Simulation summary

PET-OMat-S (machine-learned potential) predicts that TaV3WRu [Imm2] has an E_form of -0.18 eV per atom.